First-principles data

Task: estimate the PBEsol on HSE06 geometries result for Ge on Si's site next to interstitial Si in diamond cubic Si in Fd-3m (charge +1, spin 1/2, about Cs symmetry, nucleus: Si with 4 Si at 2.35 to 2.38 Å, 3.06 Å from the atom with the most spin, mean of 2 alike) (remark: this charge is never the stable one).
Answer: spin-up minus spin-down electron count in the atom's Voronoi cell 0.022 electrons